DFT results

a free-standing (110) film of 4 cation layers cut from rutile (P42/mnm) TiO2 (2×1 cell, with 2 × (O added as a peroxide) on each face per 38 Å² cell) was studied in HSE06 on r2SCAN+rVV10 geometries (remark: not checked against measurements; the k-mesh can miss a band edge), where its average ionization potential of the two surfaces equals 8.82 eV, its electron affinity E_vac − EC (avg. of both sides) equals 5.10 eV and its calculated band gap (counting any surface states) equals 3.72 eV. SiClI2 adsorbed on Si-terminated tetragonal MoSi2(112) was studied in rev-vdW-DF2, where its d(Si_ads–Mo_surf), shortest equals 2.47 angstrom, its minimum Si-Si bond length between adsorbate and surface equals 2.79 angstrom, its d(I_ads–Si_surf), shortest equals 2.78 angstrom, its internal Cl-Si bond length of the adsorbate equals 2.10 angstrom and its max. Si-I bond length (adsorbate) equals 2.70 angstrom.